Formula, Space group, System, Functional, Result
Ta₃Mo₅, "Immm, orthorhombic", -, "the bands' velocities (r2SCAN, with PBEsol's spin-orbit correction)", "bare plasma frequency from the r2SCAN functional, after any correction for spin-orbit effects 6.57 eV"
Tl₂HgSiSe₄, "I4̄2m, tetragonal", -, DD-RSH-CAM with spin-orbit coupling, computed energy gap 1.35 eV
zinc-blende cadmium(II) sulfide, "F4̄3m, cubic", -, r2SCAN+rVV10, highest principal lattice thermal conductivity (LTC) at 300 K from an r2SCAN phonon BTE calculation 12.69 W/m-K
Gd₂Mo₄O₁₅, "P1̄, triclinic", -, r2SCAN, ρ 4.88 g/cm^3; E_hull (compound itself excluded from the hull) 0 meV per atom; cohesive energy of the solid 6.07 eV/atom
SrPd₅, "P6/mmm, hexagonal", -, "phonons alone in r2SCAN, at 300 K", "electron λ_mfp (300 K, r2SCAN, any SOC correction applied) 6.3 nm; r2SCAN electron-phonon resistivity at 300 K, SOC-corrected where applicable 20.59 uOhm cm"
ScInTe₃, "R3m, rhombohedral", -, HSE06, atomic volume 34.1 Å³/atom
ZnCrTi(PO₄)₃, "R3c, rhombohedral", -, r2SCAN+U, formation energy per atom -2.56 eV/atom
Zr3Mo3P2N, P-62m, -, isotropic Eliashberg theory in r2SCAN, Tc (isotropic Migdal–Eliashberg) 0.7 K
Sc₂Ti₂O₇, "Fd3̄m, cubic", -, r2SCAN, shear modulus G 107 GPa; E 275 GPa
Hf2NbTc3, P4/mmm, -, r2SCAN, atomic volume 16.7 Å³/atom
AgCuCdSiTe₄, "I4̄, tetragonal", -, "strained cells' levels (r2SCAN, without spin-orbit coupling)", DP constant for holes 2.3 eV
Ti₃GeN₂, "P6₃/mmc, hexagonal", -, anisotropic Eliashberg theory in r2SCAN, "anisotropic Eliashberg Tc (r2SCAN, with any spin-orbit correction) 3.6 K"
Mg6GaGe2, P-62m, -, "r2SCAN+rVV10, from the Fermi surface", mean free-carrier plasma frequency ωpl 4.30 eV
(011̄5)-oriented La₂Ga₂Se surface, "R3̄m, rhombohedral", -, r2SCAN+D4, work function φ 3.24 eV
Cu₂ZnSnTe₂S₂, "C2, monoclinic", -, HSE06, formation energy per atom -0.44 eV/atom
TiMo₃, "Immm, orthorhombic", -, r2SCAN, atomic volume 15.6 Å³/atom
MgPt₈, "I4/mmm, tetragonal", -, r2SCAN, shear modulus G 88 GPa; E 236 GPa
Bi₆NpO₁₂, "R3̄, rhombohedral", -, r2SCAN, shear modulus G 29 GPa; E 74 GPa
Ca₃Ag₆Sn₅, "Immm, orthorhombic", -, r2SCAN+rVV10, ρ 7.09 g/cm^3; E_hull (compound itself excluded from the hull) 3 meV per atom; cohesive energy of the solid 3.44 eV/atom; density of states at the Fermi energy 0.38 per eV per atom
MgBeS2, I-42d, -, Boltzmann equation in r2SCAN, "ratio of coherence conductivity κc to total lattice thermal conductivity κL at 300 K (BTE with the r2SCAN functional) 1.02 %; κph anisotropy ratio (max/min, 300 K, r2SCAN-BTE) 1.19; minimum principal component of κph(300 K) from the BTE at the r²SCAN level 21.45 W/m-K; mean phonon Γ/ω at 300 K (r2SCAN BTE) 0.60 %; orientation-averaged phonon thermal conductivity at 300 K from r²SCAN Boltzmann transport calculations 24.16 W/m-K; direction-averaged κL (r2SCAN, 300 K, 20 nm grains) 6.3 W/m-K"
Al5As3Se3, Pmm2, carriers: holes, "HSE06 with spin-orbit coupling where it matters, averaged at 300 K, over all directions", average hole effective mass (HSE06) 1.06 mₑ
(310)-oriented Li₂SiOS₂ surface, "Cmc2₁, orthorhombic", -, r2SCAN+rVV10, surface formation energy 0.39 J m⁻²
ZrVO₄, "P2/c, monoclinic", "gap: HSE06, wavelength: 193, thickness: 500", "an independent-particle absorption spectrum (r2SCAN, shifted to HSE06's gap)", computed energy of the absorption threshold above the fundamental gap 0.10 eV; RI at 193 nm 2.68; birefringence at a wavelength of 193 nm 0.338
MnFe₂B₄, "Immm, orthorhombic", -, r2SCAN, atomic volume 7.9 Å³/atom